First-principles data

formula & symmetry & method & result \\
\hline
AlC$_3$W$_4$ & P6$_3$/mmc & PET-OMAD-S (machine-learned potential) & ΔH$_f$ 0.1 eV atom⁻¹ \\
Pb$_3$Se$_5$Sn$_2$ & C2/m & PET-MAD-S 1.6 (machine-learned potential) & volume 29 A^3/atom \\
Si$_6$TaTiV & P2 & vdW-DF-cx & theoretical energy band gap 0.0 eV \\
Si$_2$SrZn$_2$ & P-3m1 & DFT-r2SCAN & density of states within about 0.2 eV of the Fermi energy 0.549 states/eV per atom \\